trigonal In2AlPAs2 [P3m1], Si-for-As substitution (Si_As) (site 3 of 4), 1 in 16 by MS-B86bl (remark: doubtful: the moment doesn't fit the electron count, so bands are partly filled on this k-mesh) → net spin moment of the cell 0.556 μB, largest spin moment on one atom 0.073 μB
orthorhombic RbNbS3 [Cmc2_1], (010) facet, 18.2 Å film by PBEsol → surface energy 0.13 J/m²
rhombohedral cobalt(II) selenide [R3m] by r2SCAN → lattice constant a 9.858 Å, lattice constant c 3.264 Å
rhombohedral Ag3Ga2Al6 [R-3m], Pb-for-Al substitution (Pb_Al) (next to 9 Al and 3 Ga), 1 in 24 by PBEsol+D3(BJ) (remark: doubtful) → density of states within about 0.4 eV of the Fermi level 0.338 states/eV per atom